Na₂ZnSnO₄ [C2/m], (010) surface, 6.3 Å thick by PBEsol+D3 → CBM depth below vacuum 3.5 eV
ZnHgSeTe [R3m] by PET-OMAD-S (machine-learned potential) → average volume per atom 28 Å³ per atom
Pt₂Ni₆GeSi₃ [Pm], neutral Ni monovacancy (site 1 of 6), supercell of 24 atoms by DFT (PBEsol) (remark: doubtful: the average over energy may be far from the value at the Fermi level itself, and can even change the other way) → near-Fermi-level density of states (DOS, window half-width ≈ 0.4 eV) 0.384 states/eV per atom
Bi₂In₂As₃Br₃ [Cm] by PET-OMAD-S+D3(BJ) (machine-learned potential) → min. optical phonon freq. at Γ (imag. as negative) 30.89 cm-1
SnMoS₄ [P6̄m2], neutral Sn self-interstitial, supercell of 24 atoms by HSE06 hybrid DFT → theoretical widest band gap in the vicinity of the Fermi level 0.409 eV, theoretical occupied-unoccupied gap 0.000 eV
CoNiAl₂ [P4/mmm], Pt atom occupying a Co lattice site, 25% Pt substitution by DFT (PBE) → near-Fermi-level density of states (DOS, window half-width ≈ 0.4 eV) 0.482 states/eV per atom, spin polarization near the Fermi level 1.89 %, M_tot per cell 1.833 Bohr magnetons, highest spin moment of any atom 0.610 Bohr magnetons
NiSi₂ [Fm3̄m] by DFT (PBEsol) → near-Fermi-level density of states (DOS, window half-width ≈ 0.2 eV) 0.295 states/eV per atom, mean carrier speed at the Fermi energy 6.633 10⁵ m/s
NiAl₇ [P1̄], neutral Ni monovacancy, supercell of 32 atoms by DFT (PBEsol) → near-Fermi-level density of states (DOS, window half-width ≈ 0.4 eV) 0.402 states/eV per atom
AgFeO₂ [R3̄m], Mn atom occupying a Fe lattice site, 25% Mn substitution by RPBE → near-Fermi-level density of states (DOS, window half-width ≈ 0.4 eV) 0.532 states/eV per atom, spin polarization near the Fermi level -73.19 %, M_tot per cell 5.408 Bohr magnetons, highest spin moment of any atom 2.292 Bohr magnetons
α-PbF₂, (001) surface, 7.8 Å thick by HSE06@PBE → theoretical band gap Eg 5.7 eV [expt.: bulk PbF2 (phase not stated): band gap = 5.8 eV (300 K)]
ordered Cs₀.₂₅K₀.₇₅Cl [Pm3̄m], neutral Cl monovacancy (next to 6 K), supercell of 32 atoms by r2SCAN meta-GGA → M_tot per cell 1 Bohr magnetons, highest spin moment of any atom 0.009 Bohr magnetons
ordered ZnSe₀.₈Te₀.₂ [I4̄m2], Sb atom occupying a Zn lattice site (site 1 of 3), 20% Sb substitution by r2SCAN meta-GGA (remark: doubtful: the cell isn't fully relaxed) → M_tot per cell 1 Bohr magnetons, highest spin moment of any atom 0.259 Bohr magnetons
InGa₂SbAs₂ [P3m1], (112̄0) surface, 8.6 Å thick by AM05 → VBM depth below vacuum 4.7 eV
TiN [P6₃/mmc] by DFT-LDA → near-Fermi-level density of states (DOS, window half-width ≈ 0.4 eV) 0.375 states/eV per atom
Fe [Fm3̄m], substitutional Cu impurity, 1 of 27 replaced by MACE-MPA-0 (machine-learned potential) → ΔE_sub 0.4 eV
BiSbO₄ [Cmmm], (010) surface, 7.4 Å thick by DFT (PBE) → average nearest-neighbor distance ⟨dNN⟩ 2.063 angstrom, z_max − z_min of the slab's atomic positions 5.784 angstrom, minimum distance between any two atoms 2.002 angstrom
SrAl2Si2 [P-3m1], (11-20) surface, 4.2 Å film by DFT (PBEsol) → VBM depth below vacuum 4.1 eV
BaSrTe₄O₁₂ [Amm2] by DFT (PBEsol) → average volume per atom 14 Å³ per atom
AuAg [P6̄m2], (112̄0) surface, 10.2 Å thick by SevenNet-0 (machine-learned potential) → surface energy per unit area 0.8 J/m²
Na2Au2PbGe [Cm], neutral B interstitial, 24-atom cell, from the pure elements by optB86b-vdW (remark: doubtful: it includes the strain energy of another functional's geometry) → defect formation energy 2.0 eV
alpha-quartz SiO₂, N atom occupying an O lattice site, 1 of 18 replaced by DFT (PBEsol) → M_tot per cell 1 Bohr magnetons, highest spin moment of any atom 0.506 Bohr magnetons
orthorhombic RhGe, (100) surface, 8.5 Å thick by optB88-vdW (remark: doubtful: it includes the strain energy of another functional's geometry) → surface energy per unit area 2.0 J/m²
BaSrF₂I₂ [P2₁/m], (010) surface, 4.6 Å thick by DFT (PBEsol) → average nearest-neighbor distance ⟨dNN⟩ 2.628 angstrom, z_max − z_min of the slab's atomic positions 2.836 angstrom, minimum distance between any two atoms 2.252 angstrom
wurtzite Si₀.₅Ge₀.₅ [P6₃mc], (112̄0) surface, H-terminated 11.9 Å slab by DFT (PBE) → CBM depth below vacuum 3.4 eV